First-principles data

According to r2SCAN+rVV10, Ca3NaC16Cl3 in P3m1 has a density of 2.17 g/cm3, a ΔE vs. competing phases of 125 meV atom⁻¹, an atomisation energy per atom of 6.38 eV/atom and a N(E_F) of 0.32 per eV per atom. At the r2SCAN meta-GGA level, FePrSi in P4/nmm (remark: 4f moments left out) shows a max. atomic moment of 2.44 Bohr magnetons, a net magnetization of 0.00 T, a Fermi-level spin polarization magnitude of 0.00 % and a magnetic energy difference ΔE = E_other − E_FM (lowest-energy other order) of -184 meV per magnetic atom. According to r2SCAN meta-GGA, Al2Li3SbTe2Br2 in I-4m2 has a r2SCAN electronic dielectric constant of 4.95. According to DFT (PBEsol), La9C56 in C2/m has a total magnetic moment per atom of 0.00 μ_B/atom. At the r2SCAN+U level, FeOF in Pnma shows a volume per atom of 11.5 Å³ per atom. According to r2SCAN meta-GGA, a neutral oxygen monovacancy (V_O) in TiMgGe3O9 in R-3 (O-rich) has a formation energy E_f of 4.66 eV. At the r2SCAN meta-GGA level, ReW3Zr2 (210) in P4_332 shows a surface energy per unit area of 3.28 J/m2. According to r2SCAN meta-GGA, the (210) surface of Sr3B2N4 in Pm-3m (remark: perhaps lowered by a distortion) has a surface energy per unit area of 1.15 J/m2. According to r2SCAN meta-GGA, Zn17Zr3 in Im-3 has a total magnetic moment per atom of 0.00 μ_B/atom. According to r2SCAN meta-GGA, Cu5Li2Na3O6F2 (001) in P2_1/m has a work function of 3.65 eV. According to r2SCAN meta-GGA, Ni12Pt12Si22BAs in P1 has a total magnetic moment per atom of 0.00 μ_B/atom. At the r2SCAN meta-GGA level, Sn8PtSr7O24 in P4mm shows a density of 6.63 g/cm3, a ΔE vs. competing phases of 57 meV atom⁻¹ and an atomisation energy per atom of 5.10 eV/atom.